Relaxed structures from a DFT study of a free-standing (010) film of 6 cation layers cut from polar orthorhombic (Pca21) ZrO2; polar axis c, 2×1 cell, bare, doped with 1 Si for Zr per 54 Å² cell

They can include metastable forms, forms that only their symmetry keeps from distorting, and reference structures, such as a clean host or a free molecule. Many lattices were held, and may come from another functional. Learned potentials proposed many of the starting structures, and made any amorphous part.

A film (48 O, 1 Si and 23 Zr atoms), relaxed in r2SCAN+rVV10:
72
Lattice="10.1693 0 0 0 5.2732 0 0 0 29.1" pbc="T T F"
O 7.274 4.377 7.017
O 10.138 4.345 7.052
O 5.03 1.352 7.214
O 2.204 1.433 7.355
Zr 8.629 3.419 8.017
Zr 6.276 0.259 8.271
Zr 1.21 5.268 8.253
Zr 3.744 2.194 8.425
O 7.459 1.891 8.889
O 2.517 3.859 9.148
O 5.115 3.843 9.168
O 10.163 1.093 9.521
O 10.104 3.704 9.519
O 7.688 4.501 9.585
O 2.559 1.114 9.844
O 5.077 1.228 9.858
Zr 1.23 2.57 10.61
Zr 6.453 2.807 10.599
Zr 3.801 4.917 10.67
Zr 9.24 5.098 10.891
O 3.107 3.149 11.613
O 8.231 3.206 11.685
O 5.59 4.404 11.683
O 0.692 4.247 11.83
O 0.391 1.543 12.19
O 8.089 0.614 12.333
O 3.173 0.54 12.433
O 5.731 1.849 12.379
Zr 6.361 0.034 13.341
Zr 3.905 2.342 13.313
Zr 8.898 2.34 13.39
Zr 1.351 0.032 13.46
O 0.043 3.713 14.401
O 5.142 3.711 14.426
O 2.6 3.915 14.371
O 7.669 3.934 14.378
O 0.037 1.08 14.732
O 5.136 1.058 14.735
O 2.582 1.329 14.744
O 7.678 1.257 14.737
Zr 6.463 2.636 15.714
Zr 3.845 4.974 15.714
Zr 1.264 2.689 15.757
Zr 8.919 4.971 15.847
O 8.229 3.16 16.723
O 2.933 3.34 16.809
O 0.523 4.459 16.865
O 5.437 4.144 16.969
O 5.731 1.572 17.318
O 3.151 0.653 17.353
O 0.469 1.807 17.393
O 8.064 0.53 17.494
Zr 4.117 2.47 18.194
Zr 1.39 0.24 18.42
Zr 8.903 2.189 18.537
Zr 6.245 5.203 18.577
O 7.656 3.73 19.306
O 2.476 1.982 19.377
O 9.958 0.704 19.549
O 5.062 3.704 19.59
O 4.87 1.057 19.673
O 10.167 3.353 19.914
O 7.491 1.137 20.099
O 2.217 4.714 20.386
Zr 8.726 4.77 20.822
Zr 6.179 2.591 20.9
Zr 3.192 1.22 21.082
Si 1.116 3.681 21.113
O 1.843 2.467 21.864
O 7.291 3.872 21.897
O 4.74 1.949 22.083
O 0.142 4.575 22.054

A film (48 O, 1 Si and 23 Zr atoms), relaxed in r2SCAN+rVV10:
72
Lattice="10.1693 0 0 0 5.2732 0 0 0 29.5" pbc="T T F"
O 7.219 4.428 7.003
O 10.083 4.398 7.039
O 4.971 1.404 7.2
O 2.147 1.494 7.335
Zr 8.576 3.474 8.008
Zr 1.149 0.061 8.237
Zr 6.215 0.308 8.254
Zr 3.685 2.249 8.409
O 7.396 1.945 8.869
O 2.46 3.922 9.136
O 5.055 3.893 9.154
O 10.098 1.166 9.49
O 10.047 3.775 9.506
O 7.627 4.558 9.57
O 2.496 1.181 9.825
O 5.016 1.274 9.844
Zr 1.173 2.642 10.602
Zr 6.397 2.853 10.569
Zr 3.722 4.971 10.654
Zr 9.193 5.17 10.872
O 3.031 3.219 11.626
O 8.175 3.262 11.652
O 5.49 4.421 11.683
O 0.661 4.344 11.8
O 0.316 1.619 12.16
O 8.018 0.662 12.306
O 3.103 0.625 12.402
O 5.684 1.893 12.356
Zr 6.29 0.036 13.308
Zr 3.896 2.402 13.301
Zr 1.327 0.125 13.445
Zr 8.817 2.384 13.36
O 10.158 3.809 14.329
O 7.581 3.929 14.326
O 2.589 4.096 14.446
O 5.08 3.681 14.529
O 5.05 1.005 14.643
O 10.145 1.175 14.691
O 7.591 1.265 14.692
O 2.55 1.457 14.745
Zr 1.296 2.825 15.636
Zr 8.789 5.011 15.714
Zr 6.355 2.561 15.781
Zr 3.89 5.037 15.935
O 8.182 3.219 16.658
O 0.496 4.614 16.747
O 2.948 3.315 16.832
O 5.438 4.082 17.008
O 5.239 1.375 17.134
O 7.913 0.669 17.33
O 0.465 1.912 17.28
O 2.679 0.566 17.63
Si 1.053 0.455 17.825
Zr 3.959 2.483 18.425
Zr 8.904 2.251 18.494
Zr 6.269 5.215 18.566
O 7.675 3.765 19.149
O 0.149 0.394 19.16
O 5.151 3.708 19.565
O 5.015 1.097 19.68
O 7.704 1.164 19.943
O 2.636 2.233 19.901
O 10.006 3.059 20.027
Zr 8.958 4.758 20.706
Zr 6.39 2.626 20.851
Zr 1.495 3.373 21.365
O 3.107 4.507 21.395
Zr 3.574 1.098 21.455
O 7.486 3.944 21.768
O 0.188 4.751 22.019
O 5.258 1.847 22.208
O 2.122 1.942 22.497

A film (48 O, 1 Si and 23 Zr atoms), relaxed in r2SCAN+rVV10:
72
Lattice="10.1693 0 0 0 5.2732 0 0 0 29" pbc="T T F"
O 0.001 4.363 7.037
O 7.304 4.389 6.99
O 5.053 1.363 7.188
O 2.226 1.45 7.345
Zr 8.66 3.438 8
Zr 1.238 0.008 8.243
Zr 6.303 0.271 8.241
Zr 3.772 2.208 8.404
O 7.484 1.908 8.856
O 2.55 3.875 9.141
O 5.142 3.853 9.138
O 0.021 1.109 9.505
O 10.141 3.724 9.504
O 7.72 4.522 9.555
O 2.589 1.132 9.837
O 5.102 1.238 9.827
Zr 1.253 2.582 10.601
Zr 6.483 2.818 10.566
Zr 3.83 4.93 10.647
Zr 9.27 5.113 10.878
O 3.114 3.17 11.615
O 8.265 3.222 11.642
O 5.626 4.425 11.634
O 0.697 4.241 11.847
O 0.429 1.534 12.174
O 8.105 0.654 12.29
O 5.733 1.867 12.334
O 3.188 0.528 12.432
Zr 6.376 0.062 13.294
Zr 3.917 2.346 13.296
Zr 8.943 2.378 13.354
Zr 1.393 0.026 13.469
O 5.146 3.724 14.332
O 7.71 3.977 14.289
O 0.099 3.712 14.397
O 2.648 3.932 14.472
O 0.077 1.119 14.704
O 5.14 1.08 14.681
O 7.697 1.306 14.692
O 2.622 1.339 14.766
Zr 6.416 2.674 15.637
Zr 8.962 5.02 15.727
Zr 1.364 2.714 15.813
Zr 3.887 5.017 15.766
O 8.277 3.23 16.603
O 5.736 4.478 16.603
O 0.731 4.553 16.707
O 3.206 3.223 16.99
O 5.477 1.845 17.27
O 8.085 0.629 17.382
O 0.476 1.833 17.409
O 3.183 0.709 17.46
Si 3.986 2.236 18.197
Zr 6.172 0.003 18.35
Zr 8.813 2.35 18.359
Zr 1.324 0.249 18.465
O 4.85 3.584 19.099
O 7.526 3.853 19.107
O 10.048 3.987 19.155
O 4.796 1.12 19.423
O 2.591 2.064 19.392
O 7.447 1.341 19.805
O 10.095 1.305 19.881
O 2.234 4.693 20.246
Zr 6.092 2.758 20.562
Zr 8.652 4.942 20.554
Zr 1.05 3.04 20.738
Zr 3.411 0.959 21.039
O 6.963 4.285 21.479
O 9.86 4.013 21.783
O 4.94 1.899 21.895
O 2.041 1.912 22.01

A film (48 O, 1 Si and 23 Zr atoms), relaxed in r2SCAN+rVV10:
72
Lattice="10.1693 0 0 0 5.2732 0 0 0 29" pbc="T T F"
O 10.098 4.239 7.041
O 7.253 4.262 6.997
O 4.869 1.167 7.144
O 2.084 1.426 7.268
Zr 8.582 3.279 8.012
Zr 1.1 0.014 8.198
Zr 6.164 0.121 8.188
Zr 3.648 2.151 8.329
O 7.352 1.739 8.707
O 4.961 3.766 9.074
O 2.378 3.866 9.136
O 10.064 1.235 9.402
O 9.967 3.805 9.52
O 7.555 4.267 9.605
O 4.971 1.177 9.75
O 2.449 1.168 9.786
Zr 6.32 2.659 10.53
Zr 1.147 2.69 10.562
Zr 3.694 4.931 10.64
Zr 9.061 0.001 10.751
O 7.557 1.152 11.403
O 2.911 3.226 11.632
O 5.478 4.388 11.606
O 0.613 4.548 11.675
O 5.423 1.858 12.22
O 10.056 1.87 12.174
O 8.185 3.885 12.221
O 2.966 0.628 12.336
Zr 6.494 0.215 13.035
Si 9.011 2.78 13.139
Zr 3.821 2.369 13.31
Zr 1.316 0.017 13.412
O 7.843 1.94 13.949
O 10.019 3.617 14.193
O 5.089 3.72 14.306
O 2.494 3.916 14.321
O 5.248 1.083 14.585
O 0.106 1.015 14.732
O 2.629 1.289 14.725
O 7.444 4.63 14.727
Zr 6.557 2.769 15.467
Zr 3.899 4.981 15.621
Zr 1.253 2.619 15.709
Zr 9.087 5.008 15.853
O 8.383 3.084 16.549
O 3.055 3.198 16.645
O 0.733 4.383 16.666
O 5.506 4.139 16.855
O 5.874 1.62 17.109
O 3.25 0.518 17.37
O 0.559 1.686 17.37
O 8.238 0.513 17.48
Zr 4.262 2.486 18.067
Zr 8.955 2.288 18.396
Zr 6.354 5.23 18.386
Zr 1.481 0.155 18.458
O 7.703 3.768 19.16
O 0.066 3.863 19.168
O 2.677 1.878 19.419
O 5.108 1.122 19.473
O 5.128 3.767 19.495
O 0.106 1.207 19.881
O 7.679 1.252 19.9
O 2.441 4.539 20.166
Zr 8.892 4.843 20.599
Zr 6.356 2.663 20.754
Zr 1.264 2.891 20.766
Zr 3.635 0.805 20.977
O 7.346 4.102 21.658
O 10.168 3.978 21.807
O 2.284 1.747 22.003
O 5.135 1.717 21.955

A film (48 O, 1 Si and 23 Zr atoms), relaxed in r2SCAN+rVV10:
72
Lattice="10.1693 0 0 0 5.2732 0 0 0 28.9" pbc="T T F"
O 7.345 4.268 7.011
O 0.057 4.215 7.085
O 5.091 1.267 7.206
O 2.276 1.291 7.385
Zr 8.693 3.325 8.045
Zr 6.336 0.159 8.253
Zr 1.249 5.173 8.305
Zr 3.8 2.057 8.449
O 7.488 1.813 8.907
O 2.561 3.723 9.218
O 5.165 3.697 9.177
O 0.011 1.084 9.468
O 10.136 3.694 9.57
O 7.739 4.436 9.558
O 5.1 1.063 9.819
O 2.578 1.004 9.922
Zr 1.242 2.524 10.638
Zr 6.538 2.722 10.615
Zr 3.871 4.76 10.647
Zr 9.255 5.125 10.919
O 5.681 4.376 11.622
O 8.281 3.341 11.694
O 3.208 2.999 11.752
O 0.823 4.28 11.794
O 7.845 0.84 12.082
O 0.225 1.47 12.107
O 5.424 1.911 12.269
O 3.329 0.395 12.471
Si 3.783 1.95 12.961
Zr 6.179 0.178 13.252
Zr 8.82 2.376 13.366
Zr 1.38 0.102 13.459
O 2.332 2.021 13.928
O 7.57 3.968 14.237
O 10.128 3.809 14.259
O 4.736 1.527 14.425
O 7.476 1.3 14.645
O 5.092 4.247 14.591
O 10.149 1.177 14.715
O 2.389 4.564 15.01
Zr 6.243 2.818 15.54
Zr 1.244 2.764 15.669
Zr 8.854 4.994 15.722
Zr 3.99 0.137 15.954
O 2.968 2.004 16.55
O 8.023 3.228 16.621
O 0.359 4.379 16.75
O 5.439 1.44 16.978
O 5.37 4.075 17.083
O 0.377 1.738 17.348
O 8.023 0.593 17.413
O 2.956 4.64 17.655
Zr 3.933 2.824 18.15
Zr 8.812 2.341 18.354
Zr 1.173 0.097 18.472
Zr 6.269 0.121 18.528
O 7.526 3.816 19.247
O 10.054 3.852 19.249
O 2.486 1.758 19.265
O 4.996 1.552 19.377
O 4.958 4.196 19.825
O 10.08 1.191 19.925
O 7.501 1.277 19.905
O 2.238 4.463 20.233
Zr 8.776 4.828 20.711
Zr 3.625 0.689 20.79
Zr 1.15 2.809 20.81
Zr 6.204 2.773 20.836
O 7.266 4.108 21.8
O 5.101 1.549 21.889
O 2.299 1.644 21.884
O 10.034 3.863 21.863
